Calculated properties

| Compound | Symmetry | Case | Method | Remark | Result |
|---|---|---|---|---|---|
| AgMgInTe3 | Cm | temperature: 300 | DFT-PBEsol | - | lattice thermal conductivity along the most conductive direction at 300 K from the Boltzmann transport equation with PBEsol 2.36 W/m·K; average κL at 300 K without isotope scattering (PBEsol, phonon BTE) 2.07 W/m·K; four-phonon scattering fraction for heat-carrying phonons at 300 K (BTE, PBEsol) 28.4 %; Λ50 (PBEsol phonon BTE, 300 K) 69.7 nm; PBEsol lattice thermal conductivity κa at T = 300 K from the Peierls–Boltzmann equation 1.91 W/m·K; κL along b at 300 K (BTE, PBEsol) 2.36 W/m·K |
| AlNi4Ge3 | R3 | - | DFT (r2SCAN) | - | modulus of elasticity in shear 47 GPa; Young's modulus 127 GPa |
| perovskite strontium chromite | - | - | DFT (r2SCAN) | - | modulus of elasticity in shear 114 GPa; Young's modulus 286 GPa |
| ordered Mg0.25Cd0.5Zn0.25O | Imma | - | hybrid DFT (HSE06) | - | net magnetic moment μ 0.00 μB/atom |
| In3Ni2 | P-3m1 | - | phonons alone in r2SCAN, at 300 K | - | r2SCAN electron mean free path at 300 K, including any spin-orbit correction 21.8 nm; resistivity due to electron-phonon scattering at 300 K 7.18 μΩ·cm |
| boron monosulfide (BS) | R3m | - | HSE06+D3 | - | net magnetic moment μ 0.00 μB/atom |
| Tc5Si3 | I4/mcm | (111) surface | DFT (r2SCAN) | - | surface energy σ 2.39 J/m^2 |
| MgGaO4B | Pnma | - | DFT (r2SCAN) | without LO-TO splitting | highest Γ-point phonon frequency 1462 cm^-1 |
| Sr3InP3 | Pnma | - | hybrid DFT (HSE06) | - | lattice thermal conductivity κa at 300 K (Boltzmann transport, HSE06 hybrid functional) 1.25 W/m·K; lattice thermal conductivity along the b axis at 300 K from the Boltzmann transport equation with HSE06 2.95 W/m·K; c-axis κl at T = 300 K obtained by solving the BTE at the HSE06 level 1.51 W/m·K; κ-weighted median phonon MFP (HSE06, BTE, 300 K) 20.4 nm; mean phonon thermal conductivity κph at 300 K for isotopically pure material (Boltzmann transport, HSE06) 1.91 W/m·K; fraction of the scattering of heat-carrying phonons arising from four-phonon (4ph) processes in an HSE06 Boltzmann transport calculation at 300 K 7.7 % |
| Ti5Ge2Sb2 | Cmce | - | r2SCAN, for the best-conducting or the mean polarisation | above a zero of ε1 at 0.56 eV that is too damped to count | lowest plasmon energy for the electric field along the most conductive direction or averaged over directions 18.49 eV |
| SnInNi3Se2 | R-3m | - | DFT-PBEsol | - | E_form -0.35 eV per atom |
| AlBa2 | C2/m | - | optB86b-vdW | - | volumetric mass density 3.68 g/cc; ΔE vs. competing phases 72 meV atom⁻¹; Fermi-level density of states 1.61 per eV per atom |
| Bi6VO12 | R-3 | - | DFT (r2SCAN) | - | E_form -1.43 eV per atom |
| Mg4Ti3O10 | Pbca | - | hybrid DFT (HSE06) | - | volume per atom 9.9 Å³/atom |
| Y3GaS6 | Cmc21 | - | DD-r2SCANH with spin-orbit coupling | - | DD-r2SCANH minimum direct gap minus fundamental gap 0.02 eV |
| RuCaO4 | Pbcn | - | r2SCAN+DMFT at 600 K, paramagnetic, with an assumed rate for phonons | - | DMFT resistivity at 600 K 3640 μΩ·cm; thermoelectric power calculated within DMFT at 600 K 13.9 uV/K |
| orthorhombic zinc tin nitride | Pna21 | - | the Wannier-Mott model (on r2SCAN's masses and permittivity) | by the Wannier-Mott model | theoretical binding energy of the exciton associated with the optical gap 0.01 eV |
| Sn3BaS4 | P21/c | (120) surface plane | r2SCAN+rVV10 | - | surface energy σ 0.36 J/m^2 |
| RuMoNb6 | R-3m | spin-orbit: if heavy | DFT (r2SCAN) | - | 300 K resistivity of 8-nm-wide square nanowires from r2SCAN, corrected for spin-orbit interaction where applicable 17.6 μΩ·cm |
| Ba3IrO5 | Immm | - | r2SCAN, with independent particles | - | extinction coefficient κ of the film at a wavelength of 193 nm 1.16; film refractive index at 193 nm 2.70 |
| Cu2Ga2Te3S | C2 | - | DFT (r2SCAN) | - | clamped-ion permittivity ε∞ computed with the r2SCAN functional 10.79 |
| MoFeBa3O7 | I4mm | - | r2SCAN+U | - | E_form -2.61 eV per atom |
| Ga2FeO4 | Imma | - | DFT (r2SCAN) | - | compression modulus 199 GPa |
| Al3Ti3C | Fd-3m | - | DFT (r2SCAN) | - | volumetric mass density 3.92 g/cc; ΔE vs. competing phases 115 meV atom⁻¹; atomisation energy per atom 5.17 eV per atom; Fermi-level density of states 0.61 per eV per atom |